Computed values

compound & symmetry & case & theory & result \\
\hline
karrooite (Ti2MgO5) & - & [010]–[100] shear strain: +1.8% & DFT-r2SCAN & ⟨dNN⟩ 1.890 angstrom; minimum first-shell coordination distance d_min of O 1.811 angstrom; longest O–X distance (X = first-shell neighbor) 2.195 angstrom \\
SiP2O7 & P63/m & +2% biaxial strain in the (0001) plane, other dimensions held & DFT-PBEsol & ⟨dNN⟩ 1.553 angstrom; minimum first-shell coordination distance d_min of P 1.522 angstrom; longest P–X distance (X = first-shell neighbor) 1.574 angstrom \\
Ti4Se3Te5 & Cm, no. 8 & fixed Mo4Se3Te5 cell & r2SCAN+rVV10 & ⟨dNN⟩ 2.611 angstrom; average Ti-site bond length (6 nearest neighbors) 2.666 angstrom \\
Cu2Ge2SSe3 & Cmmm & on the lattice of Sn2Ge2SSe3 & DFT-r2SCAN & ⟨dNN⟩ 2.558 angstrom; average Cu-site bond length (6 nearest neighbors) 2.844 angstrom \\